Simulation summary

hydroxylated α-Al2O3(0001), with 15.3 bridging OH per nm², band of the O-H stretch of OH bonded to two Al (the lower in wavenumber of 2 such; one mode per cell) at the reacting site before the step O-H* + MoCl5 → O-MoCl4* + HCl, 1.4 nm² cell by DFT (PBEsol) (remark: not checked against measurements; rough, from few k-points) → infrared intensity per cell, sum of the two in-plane polarizations 26 km/mol
otherwise H-covered Si(110), band of the Si-H stretch of SiH3 bonded to Si (2 modes per cell) at the reacting site after the step Si2H6(g) → Si2H5* + H* (at two bonded surface atoms (bare Ge and bare Ge)), 1.3 nm² cell by DFT (PBEsol) (remark: not checked against measurements; the product may have lower forms) → per-cell infrared absorption intensity for light polarized normal to the surface 60 km/mol
β-Si₃N₄(0001) with surface densities of 6.0 nm⁻² for NH₂ and 6.0 nm⁻² for NH, band of the rock of NH2 bonded to Si (the 2nd highest in wavenumber of 3 such; one mode per cell) at the reacting site after the step N-H* + Hf(NEtMe)4 → N-Hf(NEtMe)3* + HNEtMe, computational cell 1.5 nm² in area by r²SCAN+rVV10 (remark: not checked against measurements; the product may have lower forms; less sure, as it couples to atoms that were held) → per-cell infrared absorption intensity for light polarized normal to the surface 0.8 km/mol
a-SiO₂ terminated by OH at an areal density of 4.1 nm⁻², band of the umbrella of CH3 bonded to Si (3 modes per cell) at the reacting site after the step O-H* + SiMe3(OEt) → O-SiMe3* + EtOH, computational cell 1.5 nm² in area by rev-vdW-DF2 (remark: not checked against measurements; one small patch, and a learned potential made the glass; the product may have lower forms) → per-cell infrared absorption intensity for light polarized normal to the surface 23 km/mol